DFT results

GGA-PBEsol run on trigonal KZnCoH6 (space group P312, no. 149) finished: B_0 = 41 GPa
GGA-PBEsol run on HfTi3C2N2 (space group Pmmm), -1% biaxial strain in the (001) plane finished: DOS within ~0.2 eV of E_F = 0.269 states/eV per atom, strain energy per atom = 3.991 meV per atom, half-trace of the in-plane stress tensor (compression negative) = -6.335 GPa
EV93 run on monoclinic La2AgN2O (space group C2/m, no. 12) finished: calculated bandgap = 0.40 eV
GGA-PBEsol run on PdPtS4 (space group Pca21) finished: volume = 16.5 Å³/atom
HSE run on Sc4IrCu3 (space group I4/mmm), I4/mmm order with 42% unlike pairs finished: DOS within ~0.4 eV of E_F = 0.510 states/eV per atom
r²SCAN run on SrAu3Ga2 (space group P6/mmm) finished: formation energy = -0.50 eV per atom
HSE run on TaPt6Pb (space group Cmmm), Cmmm order (remark: doubtful: it includes the strain energy of another functional's geometry) finished: formation energy = -0.49 eV per atom
r²SCAN+D3(BJ) run on monoclinic S (sulphur) (space group P2_1/c, no. 14), under an applied pressure of 8 GPa finished: largest S–ligand distance in the first coordination shell = 2.143 Å, dilatation ΔV/V = -23.66 %
HSE run on cubic Y3AlN (space group Pm-3m, no. 221) (remark: doubtful: it includes the strain energy of another functional's geometry) finished: formation energy = -1.06 eV per atom
HSE06+BSE run on monoclinic O2BrF (space group Cc, no. 9) (remark: doubtful: the result may have an error that comes from the set-up or the analysis) finished: energy of the lowest optically active exciton = 3.068 eV
HSE run on ZnPbTi4N2 (space group P-6m2), -0.8% biaxial strain in the (0001) plane finished: volume = 13.8 Å³/atom
PBEsol+DMFT run on tetragonal VMnPt4Al2 (space group P4mm, no. 99) finished: largest local d moment surviving at long times in the paramagnet = 3.612 μB, largest instantaneous d-electron local moment = 3.752 μB
HSE run on Ti3NbC2N2 (space group R3m), -3% uniaxial strain along [11-20] finished: DOS within ~0.2 eV of E_F = 0.283 states/eV per atom, strain energy per atom = 14.54 meV per atom, uniaxial normal stress (compression negative) = -15.86 GPa
GGA-PBEsol run on monoclinic Mn5C2 (space group C2/c, no. 15) finished: formation energy = -0.20 eV per atom
r²SCAN run on orthorhombic Fe11Si (space group Cmmm, no. 65), under an applied pressure of 3 GPa finished: volume = 11.4 Å³/atom
r²SCAN run on orthorhombic PtPdAgIn (space group Pmmm, no. 47) finished: formation energy = -0.40 eV per atom